Simulation summary

Formula; Symmetry; System; Functional; Remark; Result
an isolated pair of neutral Mg and Fe atoms; -; lowest electronic state found, relative to the separate atoms; scalar-relativistic MP2; not checked against measurements; "pair potential V(r) at r = 0.45 Å 854.7 eV; pair potential V(r) at r = 0.5 Å 625.7 eV; pair potential V(r) at r = 0.6 Å 359.8 eV; pair potential V(r) at r = 0.7 Å 222.6 eV; pair potential V(r) at r = 0.8 Å 142.1 eV; pair potential V(r) at r = 0.9 Å 89.30 eV"
CHNCH(a) → HCN(a) + CH(a), IrAl(110), Al/Ir termination; -; -; RPBE//rev-vdW-DF2; -; activation energy from the adsorbed reactant 1.55 eV
gaseous TeH(SiH3); -; name: hydrido(silyl)tellurium; ωB97X-D3(BJ); -; "zero-point vibrational energy 0.870 eV; lowest harmonic vibrational frequency 154 cm^-1; highest normal-mode frequency (harmonic) 2269 cm^-1"
NH3 adsorbate on a clean In0.5Ga0.5As(110) substrate; -; associative (non-dissociative) adsorption at 0.69 nm⁻²; r²SCAN+rVV10; the alloy is an ordered stand-in; "shortest N(adsorbate)-Ga(surface) bond length 2.10 Å; largest change in nitrogen-hydrogen bond length on adsorption 0.010 Å"
exit-channel complex of the gas-phase ReF6 + H → ReF5 + HF abstraction; -; triplet spin state; ωB97X-D3(BJ) (ωB97X-V for some structures); -; entropy relative to the separated reactants at 298 K and 1 bar -68.9 J/(mol K)
Ru (0001), bare; -; "(cyclopentadienyl)tris(dimethylamido)hafnium adsorbed on a full inhibitor layer of 1,3-dimethylimidazol-2-ylidene (bound by IMe → C5H7N2* + ½ H2; 3.8 per nm²), 1.57 nm² supercell"; r²SCAN+rVV10; not checked against measurements; molecular adsorption energy (negative if bound) -0.70 eV
gas-phase reaction Mo(NH2)5 → Mo(NH2)4 + NH2; -; -; a collision-limit estimate on PBE0-D3(BJ); not checked against measurements; "log10 of an upper bound on the high-pressure rate constant in s⁻¹ at 200 °C -11.3; log10 of an upper bound on the high-pressure rate constant in s⁻¹ at 300 °C -6.5; log10 of an upper bound on the high-pressure rate constant in s⁻¹ at 400 °C -3.1"
the first intermediate in the aqueous cleavage of the Si-O bond of Si(NHSiH3)(OSiH3)(OH)-OSiH3 (a cluster model of silicon oxynitride) by H3PO4; -; "3 further explicit waters, etchant at 1 mol/L, associative path; at this point: adduct"; B3LYP-D4/C-PCM; -; Si–O distance to the leaving group 1.655 Å
gas-phase reaction GeH3(iPr) → GeH3 + iPr; -; -; ωB97M-V//PBE0-D3(BJ); -; "bond dissociation energy at 298 K (as an enthalpy) 295.0 kJ mol⁻¹; free energy change ΔG for the reaction at 298 K, 1 bar 242 kJ mol⁻¹; free energy change ΔG for the reaction at 500 K, 1 bar 206 kJ mol⁻¹; free energy change ΔG for the reaction at 700 K, 1 bar 172 kJ mol⁻¹"
gaseous [Sc(OtBu)3]2; -; -; PBE0-D3(BJ); -; "μ 0.77 D; E_HOMO -7.08 eV; calculated HOMO–LUMO gap 6.49 eV; zero-point vibrational energy (ZPVE) 1979.0 kJ mol⁻¹; standard absolute molar entropy, 298 K 1094 J/(mol K); harmonic wavenumber of the most intense infrared absorption 1070 cm^-1"
F interstitial in amorphous In-Ga-Zn-O (In:Ga:Zn = 1:1:4); -; charge -1, as a fluoride ion, with F bonded to Zn at 2.01 Å, In at 2.40 Å, Zn at 2.49 Å, In at 2.57 Å; r2SCAN; a learned potential made the glass; "highest local vibrational mode frequency of the defect (harmonic, frozen host) 358 cm^-1; q_Bader of that F -0.83 e"
dissociation of MoO2(HBr)NBr* into MoO2NBr* and HBr* on Mo/N-terminated β-Mo2N(001); -; -; optB88-vdW//rev-vdW-DF2; this method puts whole depositions too far uphill; reaction energy at infinite separation of the adsorbed species -0.25 eV
gas-phase reaction Al(C2H5)2(acac) → Al(C2H5)2 + acac; -; acac: acetylacetonate; a collision-limit estimate on r²SCAN-D4//PBE0-D3(BJ) with Lindemann falloff; not checked against measurements; log10 of the upper limit to the rate constant in s⁻¹ at 300 °C in 100 Pa of N2 -29.7
OH-terminated m-ZrO2(-111) (4.5 bridging OH nm⁻²); -; "O atom (in C4H10O3P; bonded to P, and to Zr of the surface) of reacted BuPO3H2 (split into C4H10O3P (on Zr) and H (on O)), surface coverage 0.75 nm⁻²"; PBEsol ΔSCF on r²SCAN+rVV10 geometries; "not checked against measurements; other products may be lower"; core-level O 1s binding-energy shift (relative to O bonded to P in gaseous BuPO3H2) -0.78 eV
Cu (copper); No. 225; germanium at a substitutional copper site at the extrinsic stacking fault on the (111) plane; PBEsol on r²SCAN geometries; not checked against measurements; E_seg at the site nearest the fault plane, negative for binding -0.100 eV
antipolar orthorhombic (Pbca) HfO2 with Nd on 12.5% of the cation sites and compensating vacancies on 3.12% of the O sites; -; stress-free, one quasi-random Hf28Nd4O62 cell; HSE06 on r²SCAN+rVV10 geometries; "not checked against measurements; the polar phase is strongly distorted"; ΔE vs. Pca2_1 0.8 meV per formula unit